Simulation summary

Compound	Functional	Remark	Result
Cu self-diffusion along the Σ3 (112)[1-10] symmetric tilt grain boundary in fcc Cu	PBEsol	the same calculation in r2SCAN missed its lab check	activation energy for diffusion along [1-10] (including any defect formation energy) 1.26 eV; activation energy for diffusion along [11-1] (including any defect formation energy) 1.55 eV; activation energy difference relative to bulk diffusion, along the easiest direction -0.81 eV
O diffusion along the Σ3 (110) twist grain boundary in bcc Mo	RPBE	the same calculation in r2SCAN missed its lab check	activation energy for diffusion along [1-12] (including any defect formation energy) 0.80 eV; activation energy for diffusion along [1-1-1] (including any defect formation energy) 0.87 eV